First-principles data

* Y$_{3}$Rh$_{2}$NiIn$_{3}$ (No. 157): rev-vdW-DF2 density of states within about 0.4 eV of the Fermi energy 0.655 states/eV per atom
* AuAgIn, (001) film, about 9 Å thick, with Sn for the outermost Au: DFT-HSE06 (remark: doubtful) density of states within about 0.2 eV of the Fermi energy 0.263 states/eV per atom
* CsRb2Au3As2 (R-3m): DFT-PBEsol harmonic average of the effective mass of holes over crystal directions 0.566 m_0, Hill-averaged shear modulus G$_{H}$ 9.99 GPa, Young's modulus (Voigt–Reuss–Hill average) 26.19 GPa, stiffness matrix element C11 33.71 GPa, stiffness matrix element C12 11.66 GPa, stiffness matrix element C13 18.73 GPa
* Ba$_{2}$ThAg$_{2}$Se$_{5}$ (No. 12), Rb$_\text{Ba}$, 1 in 6: DFT-HSE06 (remark: doubtful: it includes the strain energy of another functional's geometry) substitution energy 3.37 eV
* Cs$_{3}$PtH$_{5}$ (No. 127), Au$_\text{Pt}$, 1 in 4: DFT-HSE06 calculated largest energy gap near the Fermi level 2.311 eV, calculated gap between the highest occupied and lowest unoccupied levels 0.420 eV, total magnetic moment per cell 1 μB, maximum atom-resolved spin moment 0.066 μB
* CaMgIn (No. 129), (100) slab, 13.4 Å film: DFT-r2SCAN mean nearest-neighbour (NN) spacing 3.080 Å, extent of the slab's atomic coordinates along the surface normal 11.01 Å, shortest interatomic distance 2.973 Å
* MnRh$_{2}$Ga (No. 225), Ni$_\text{Mn}$, 25% Ni: DFT (LDA) density of states within about 0.4 eV of the Fermi energy 0.750 states/eV per atom, near-E$_{F}$ spin polarization 29.02 %, total magnetic moment per cell 13.71 μB, maximum atom-resolved spin moment 3.277 μB
* Ca5RhPd4 (P4/mmm), (110) surface, 9.9 Å film: DFT-PBEsol work function φ 3.09 eV